First-principles data

Formula & Space group & Case & Method & Remark & Result \\
\hline
orthorhombic W$_2$GeSi$_3$ & No. 38 & neutral Si vacancy (next to 3 Ge, 2 Si and 5 W), supercell size: 36 atoms & PBE & - & density of states N(E) averaged over approximately E$_F$ ± 0.4 eV 0.296 states/eV per atom \\
monoclinic ZrTiSe$_4$ & No. 10 & isolated sheet, 2-layer-thick film & LDA & doubtful & electron work function 5.63 eV \\
BiSb3Se3Te3 & Pm & sheet, 2 layers & PBE+D3(BJ) & - & mean nearest-neighbor separation 2.931 Å; thickness between the outermost atoms 17.12 Å; mean layer spacing 9.787 Å \\
Mg6CdZnO8 & P4/mmm & N substituting for O (next to 6 Mg), 1 in 16 & SevenNet-0+D3(BJ) (machine-learned potential) & - & ΔE$_{sub}$ 4.46 eV \\
hexagonal HfNi$_3$(0001) surface & No. 194 & 10.7 Å thin film & r2SCAN & - & electron work function 4.77 eV \\
Sr2ZrTiO6 & P4/mmm & - & rigid-ion Morse (force field) & - & average volume per atom 13.2 Å^3/atom \\
cubic Hf$_3$InN$_4$ & No. 221 & - & PBEsol & doubtful & density of states N(E) averaged over approximately E$_F$ ± 0.4 eV 0.349 states/eV per atom \\
monoclinic SnPtS$_2$Se$_2$ & No. 12 & isolated sheet, 1-layer-thick film & LDA & - & ionisation energy 6.11 eV \\
niobium nitride & - & film, in (10$\bar{1}$0) orientation,, ≈10 Å thick, Nb → Ta substitution at the outermost Nb sites & PBE+rVV10L & - & density of states N(E) averaged over approximately E$_F$ ± 0.2 eV 0.456 states/eV per atom \\
rhombohedral bismuth antimonide(11$\bar{2}$0) surface & No. 160 & 6.7 Å thin film & PBEsol & - & mean nearest-neighbor separation 2.855 Å; separation of the film's two opposite outermost atomic planes 4.223 Å; smallest interatomic separation 2.756 Å \\
α-quartz silica & - & neutral O vacancy, supercell size: 27 atoms & PBEsol & - & mean outward displacement of first-shell atoms from the defect site -0.323 Å; largest host-atom relaxation distance 0.681 Å \\
rutile-type ruthenium dioxide & - & F dopant on an O site, dopant: F, 25% & r2SCAN & - & density of states N(E) averaged over approximately E$_F$ ± 0.4 eV 0.477 states/eV per atom \\
Hf2SnS3Se3 & - & Te substituting for Se (site 3 of 3) in a sheet, 1 in 9 & SCAN & - & electron affinity (EA) 5.50 eV \\
monoclinic Y$_2$ScInN$_4$ & No. 8 & - & optB88-vdW & - & electron band mass 0.39 mₑ \\
monoclinic Ti$_4$CN & No. 12 & - & PBE & - & density of states N(E) averaged over approximately E$_F$ ± 0.4 eV 0.608 states/eV per atom \\
InGa3As2Sb2 & Cm & - & SCAN & doubtful: it includes the strain energy of another functional's geometry & E$_f$ -0.23 eV atom⁻¹ \\